First-principles data

| Compound | Symmetry | Theory | Bulk modulus [GPa] |
|---|---|---|---|
| β1-InMg$_{3}$ | - | r2SCAN | 45 |
| orthorhombic Ga$_{4}$CaSr | Imm2 | r2SCAN | 51 |
| orthorhombic Al$_{8}$Ir$_{2}$Ti | Immm | r2SCAN | 142 |
| tetragonal Pd$_{2}$CeSi$_{2}$ | I4/mmm | r2SCAN | 127 |
| TiCo4Ga5 | P4/mmm | r2SCAN | 164 |
| monoclinic Sc$_{4}$Y$_{3}$S$_{8}$ | C2/m | r2SCAN | 88 |
| double perovskite RuEuSr$_{2}$O$_{6}$ | - | r2SCAN | 141 |
| LaAlSi2 | P-3m1 | r2SCAN | 79 |